Calculated properties

Task: estimate the DFT (r2SCAN) result for KNi₃Ge₂ (No. 194).
Answer: formation energy -0.22 eV/atom

Task: estimate the DFT (r2SCAN) result for LiSnTe₂ (No. 15).
Answer: formation energy -0.56 eV/atom

Task: estimate the r2SCAN+U result for MgCoP₄O₁₂ (No. 15).
Answer: formation energy -2.46 eV/atom

Task: estimate the r2SCAN+U result for Sr₄MnTi₃O₁₂ (No. 229).
Answer: formation energy -3.23 eV/atom